Task: estimate the r²SCAN+rVV10 result for the reaction [C4H9S]* + HfCp(OMe)3 → OMe* + [C4H9S]Hf(C5H5)(OMe)2 (HfCp(OMe)3 = (cyclopentadienyl)trimethoxohafnium) at a full inhibitor layer of butanethiol (bound by BuSH + OH* → C4H9S* + H2O; 3.3 per nm²) on amorphous HfO₂ with 6.7 OH/nm² (1.19 nm² cell) (remark: not checked against measurements; from a constrained structure, not a true saddle; one patch of a glass that a learned potential made).
Answer: TS energy relative to separated reactants -0.53 eV and ΔE‡ (from the adsorbed state) 0.22 eV